Ga2Se2Te quintuple layer of α-In2Se3 type (Se-Ga-Te-Ga-Se from the top), in a form with sixfold metals and the middle anion centred (AbCaB), on the polar form's lattice | HSE06 on r²SCAN+rVV10 geometries (remark: not checked against measurements; the polar form is unstable) | relative energy (polar phase set to zero) 277.74 meV per 5-atom cell
an α-In2Se3-type monolayer of AlInSSe2 (Se-Al-S-In-Se from the bottom), the polar form is the one with its fourfold metal below, in a form that is polar, but stacked as AbBaC, on its own relaxed lattice | PBEsol (remark: not checked against measurements) | relative energy (polar phase set to zero) 3.29 meV per 5-atom cell
α-In2Se3-structured AlInSeTe2 monolayer ordered Te-Al-Se-In-Te from its bottom face, the polar form is the one with its fourfold metal below, in a form with the polarity reversed, on its own relaxed lattice | r²SCAN+rVV10 (remark: not checked against measurements) | relative energy (polar phase set to zero) 277.17 meV per 5-atom cell
an α-In2Se3-type monolayer of AlGaSeTe2 (Te-Al-Se-Ga-Te from the bottom), the polar form is the one with its fourfold metal below, in a form that is polar, but stacked as AbBaC, on the polar form's lattice | PBEsol (remark: not checked against measurements; the gap closes away from the polar form, so it's sensitive to the k-mesh; the polar form is unstable) | relative energy (polar phase set to zero) 12.79 meV per 5-atom cell
an α-In2Se3-type monolayer of Ga2Te3, in a form with sixfold metals and the middle anion centred (AbCaB), on its own relaxed lattice | LDA (remark: not checked against measurements; rough, as the gap is nearly or fully closed; the gap closes away from the polar form, so it's sensitive to the k-mesh; the polar form is unstable) | relative energy (polar phase set to zero) 121.67 meV per 5-atom cell
an α-In2Se3-type monolayer of Ga2SeTe2 (Se-Ga-Te-Ga-Te from the bottom), the polar form is the one with its fourfold metal below, in a form that is polar, but stacked as AbBaC, on its own relaxed lattice | LDA (remark: not checked against measurements; rough, as the gap is nearly or fully closed; the gap closes away from the polar form, so it's sensitive to the k-mesh) | relative energy (polar phase set to zero) 4.64 meV per 5-atom cell
Al2SSe2 quintuple layer of α-In2Se3 type (Se-Al-S-Al-Se from the top), in a form that is polar, but stacked as AbBaC, on its own relaxed lattice | PBEsol (remark: not checked against measurements) | relative energy (polar phase set to zero) 9.52 meV per 5-atom cell
Ga2S3 monolayer in the α-In2Se3 structural family, at -4% biaxial strain, in a form with sixfold metals and the middle anion off-centre, on the polar form's lattice | LDA (remark: not checked against measurements) | relative energy (polar phase set to zero) 45.36 meV per 5-atom cell